DFT results

ωB97M-V/SMD//B3LYP-D4 gives the aqueous cleavage of the B-O bond of [B(OH)3-OSiH3]⁻ (a cluster model of borosilicate glass) by HF (3 further explicit waters, etchant at 1 mol/L, dissociative path) (remark: this method missed its lab check; the change with temperature is unreliable) an activation free energy at 80 °C (largest rise from the reactants or any earlier minimum) of 33.3 kJ/mol and a log₁₀(k_TST/s⁻¹) per bond (80 °C, [etchant] = 1 M) of 7.9.
ωB97M-V/SMD//B3LYP-D4 predicts that the cleavage of the Si–O bond by H3PO4 in water for the SiF3-OSiH3 cluster model of SiO2 (1 further explicit water, etchant at 1 mol/L, associative path) (remark: this method missed its lab check; the change with temperature is unreliable) has an activation free energy at 80 °C (largest rise from the reactants or any earlier minimum) of 65.6 kJ/mol, a log₁₀(k_TST/s⁻¹) per bond (80 °C, [etchant] = 1 M) of 3.2, an activation free energy at 160 °C (largest rise from the reactants or any earlier minimum) of 81.7 kJ/mol and a log₁₀(k_TST/s⁻¹) per bond (160 °C, [etchant] = 1 M) of 3.1.
ωB97M-V/SMD//B3LYP-D4 predicts that the hydrolytic breaking of the Si-Si bond by aqueous acid (H3O⁺) in silicon modeled as the cluster Si(SiH3)3-SiH3 (explicit solvation by 3 extra waters, 1 molar etchant, dissociative channel) (remark: this method missed its lab check; the change with temperature is unreliable; probably too high, as the hydronium must stay beside the bond) has an activation free energy at 80 °C (largest rise from the reactants or any earlier minimum) of 221.8 kJ/mol, a log₁₀(k_TST/s⁻¹) per bond (80 °C, [etchant] = 1 M) of -19.9, an activation free energy at 160 °C (largest rise from the reactants or any earlier minimum) of 235.2 kJ/mol and a log₁₀(k_TST/s⁻¹) per bond (160 °C, [etchant] = 1 M) of -15.4.
ωB97M-V/SMD//B3LYP-D4 gives the reaction in which H2O2 oxidizes the Si-Si bond of the silicon model cluster Si(SiH3)2(OH)-SiH3 in water (4 more waters included explicitly, 1 mol dm⁻³ etchant, oxidation proceeds stepwise) (remark: this method missed its lab check; the change with temperature is unreliable) an activation free energy at 80 °C (largest rise from the reactants or any earlier minimum) of 103.4 kJ/mol and a log₁₀(k_TST/s⁻¹) per bond (80 °C, [etchant] = 1 M) of -2.4.
ωB97M-V/SMD//B3LYP-D4 predicts that Si–Si bond breaking by F⁻ attack on SiF3-SiH2F in water (cluster model for Si) (plus 3 explicit H2O, etchant conc. 1 M, proceeding associatively) (remark: this method missed its lab check; the change with temperature is unreliable; rough, as its top isn't a saddle) has an activation free energy at 80 °C (largest rise from the reactants or any earlier minimum) of 78.4 kJ/mol and a log₁₀(k_TST/s⁻¹) per bond (80 °C, [etchant] = 1 M) of 1.3.
ωB97M-V/SMD//B3LYP-D4 predicts that the aqueous cleavage of the Ti-N bond of Ti(NH2)3-NHTi(NH2)3 (a cluster model of a nitrogen-rich nitride of Ti) by HF with H3O⁺ (extra explicit H2O: 3, etchant: 1 mol/L, preassociated, pathway: metal binds incoming ligand first) (remark: this method missed its lab check; the change with temperature is unreliable; the metal has fewer neighbors than in many solids, so may react far more easily than its film; the metal may hold too few waters; ωB97M-V's barriers on metals are below measured ones; forms with a further bridge, which can be much lower, were left out) has an activation free energy at 80 °C (largest rise from the reactants or any earlier minimum) of 50.9 kJ/mol and a log10(k_Eyring/s⁻¹) per bond at 80 °C with 1 mol/L pre-associated etchant of 5.3.
ωB97M-V/SMD//B3LYP-D4 gives Si–O bond cleavage by aqueous HF2⁻ in the low-k organosilicate cluster model Si(CH3)F2-OSiH3 (plus 3 explicit H2O, etchant conc. 1 M, proceeding associatively) (remark: this method missed its lab check; the change with temperature is unreliable; the vibrations don't confirm a saddle) an activation free energy at 80 °C (largest rise from the reactants or any earlier minimum) of 59.1 kJ/mol and a log₁₀(k_TST/s⁻¹) per bond (80 °C, [etchant] = 1 M) of 4.1.
ωB97M-V/SMD//B3LYP-D4 gives the aqueous cleavage of the Si-C bond of Si(OH)3-CH2F (a cluster model of a low-k film, as made or after a plasma) by HF2⁻ (3 further explicit waters, etchant at 1 mol/L, associative path) (remark: this method missed its lab check; the change with temperature is unreliable; B3LYP-D4 and ωB97M-V disagree, so the saddle may be misplaced) an activation free energy at 80 °C (largest rise from the reactants or any earlier minimum) of 137.6 kJ/mol and a log₁₀(k_TST/s⁻¹) per bond (80 °C, [etchant] = 1 M) of -7.5.